First-principles data

HgMg3Se4 (Amm2) / r²SCAN / crystallographic density D_x 4.522 g cm⁻³ / mean NN distance 2.586 angstrom / unit cell dimension a 4.262 angstrom / unit-cell parameter b 8.495 angstrom / length of lattice vector c 11.96 angstrom / mean nearest-neighbour (NN) distance of selenium for a coordination number of 4 2.601 angstrom
L12 Au₃Cu, uniaxial strain ∥ [111]: -4.5%, transverse dimensions constant / r2SCAN+D3(BJ) / total energy per atom referenced to zero strain 26.09 meV/atom / stress along the uniaxial loading direction (positive for tension) -12.66 GPa
InAlPSb (Pm) / PET-OMat-S (machine-learned potential) / ΔH_f -0.22 eV per atom
monoclinic Ca₂PdSn₃ (Cm, no. 8) / r2SCAN+SOC / volume per atom 25.4 Å^3/atom